- MoCl2* + H* → MoCl* + HCl* step on the (321) surface of Mo: r2SCAN+rVV10//rev-vdW-DF2 (remark: this method puts whole depositions too far uphill) reaction energy (each species adsorbed separately) 2.57 eV
- reaction Sc(Me-amd)2* → Sc(Me-amd)* + Me-amd* on Al/Sc-terminated Al3Sc(111), Me-amd: N,N'-dimethylacetamidinate: rev-vdW-DF2 (remark: this method puts whole depositions too far uphill) reaction energy (each species adsorbed separately) 0.57 eV
- *CHC → *C2 + *H on t-WSi2(112) (tetragonal phase, Si-terminated): RPBE//rev-vdW-DF2 (remark: not checked against measurements) reaction energy (each species adsorbed separately) 1.01 eV
- the reaction Al(CH3CH(CH2)CH3)(acac)* → Al(acac)* + CH3CH(CH2)CH3* on Al/Rh-terminated RhAl(110), acac: acetylacetonate: rev-vdW-DF2 (remark: this method puts whole depositions too far uphill) reaction energy (each species adsorbed separately) 0.28 eV
- amorphous Si3N4 with 4.3 NH2 and 4.3 NH per nm², reaction N-H* + Si2H6 → N-SiH2(SiH3)* + H2, 1.16 nm² cell: r2SCAN+rVV10 (remark: not checked against measurements; its edge-sharing tetrahedra may be unusually reactive; one patch of a glass that a learned potential made; the slab has a lower form) reaction energy (from the separated reactants to the adsorbed products) -0.68 eV, reaction energy (from the separated reactants to the separated products) -0.62 eV, desorption energy of the gaseous product 0.06 eV
- bare (111) face of copper, reaction Mo(NtBu)2(NMe2)2 → C12H29MoN4* + H* (by C-H scission; Mo(NtBu)2(NMe2)2 = bis(tert-butylimido)bis(dimethylamido)molybdenum), 1.48 nm² supercell: optB88-vdW//r2SCAN+rVV10 (remark: not checked against measurements) reaction energy (from the separated reactants to the adsorbed products, with the surface annealed) -0.75 eV
- the reaction SiHCl* → SiH* + Cl* on Si-terminated TaSi2(10-12): RPBE//rev-vdW-DF2 (remark: not checked against measurements) reaction energy (each species adsorbed separately) -0.28 eV
- the reaction SiF* + H* → HF* + Si* on Rh(211): optB88-vdW//rev-vdW-DF2 (remark: not checked against measurements) reaction energy (each species adsorbed separately) 1.65 eV
- dissociation of adsorbed Hacac into adsorbed acac and H on Ru(0001), Hacac: acetylacetone (enol), acac: acetylacetonate: rev-vdW-DF2 (remark: not checked against measurements) reaction energy (each species adsorbed separately) -0.59 eV
- conversion of the SiI3OC(CH3)(CHC(CH3)(O)) adsorbate to acetylacetonate and SiI3 adspecies at the Ru/Si-terminated (110) surface of the CsCl-type phase of RuSi, acac: acetylacetonate: rev-vdW-DF2 (remark: not checked against measurements; a lower, chelated state may have been missed) reaction energy (each species adsorbed separately) -1.11 eV
- Si(001)-(2×1) with all other surface sites capped by H, reaction Cl* + H* → HCl(g) (recombinative desorption) at the two atoms of one dimer (Si-Cl and C-H), 2.36 nm² surface cell: ωB97M-V//r2SCAN+rVV10 (remark: not checked against measurements) reaction energy (to the separated products) 3.34 eV, reaction energy (to the adsorbed products, before desorption) 3.01 eV, desorption energy of the gaseous product 0.33 eV
- Si(001)-(2×1):H surface with SB steps of the rebonded type, bare only at the reaction site, reaction BH3(g) → BH2* + H* (dissociative adsorption; BH2 goes to the Ge atom and H to the Si atom) at two neighbouring rebonded atoms at a step's foot (bare Si and bare Ge), 4.73 nm² surface cell: RPBE//r2SCAN+rVV10 (remark: not checked against measurements) reaction energy (from the separated reactants to the product) -1.75 eV